Simulation summary

[MS1] SrTaO3 in I4/mcm, No. 140 (remark: doubtful: it includes the strain energy of another functional's geometry): energy of formation = -2.92 eV per atom
[r2SCAN+D3(BJ)] AlGaS3 in R3m, No. 160: energy of formation = -0.99 eV per atom
[r²SCAN] NbMo7 in P4/mmm, No. 123: density of states within about 0.2 eV of the Fermi level = 0.507 states/eV per atom
[r²SCAN] NiAu2Sn4 in R-3m, No. 166, constrained to the PdAu2Sn4 lattice: density of states within about 0.2 eV of the Fermi level = 0.451 states/eV per atom
[r2SCAN+rVV10] In2ZrSe3 in P2_1/m, No. 11, +2.4% (010) biaxial strain, out-of-plane dimension fixed: energy relative to the unstrained cell = 4.604 meV/atom, mean in-plane stress, positive in tension = 1.046 GPa
[HSE06] GaVO4 in Cmcm: volume = 11.6 Å³ per atom
[r²SCAN] Pt3CuAl2 in P3m1, No. 156, constrained to the Ni3CuAl2 lattice: elastic constant C33 = 727.4 GPa, elastic constant C44 = 120.6 GPa, Poisson's ratio (Hill average) = 0.361, longitudinal speed of sound in a polycrystal = 6.333 km/s, transverse speed of sound in a polycrystal = 2.955 km/s, elastic Debye temperature = 435.0 K
[HSE06] Y3Ru2In in P4/mmm, No. 123, +2% [100] uniaxial strain: calculated band gap = 0.00 eV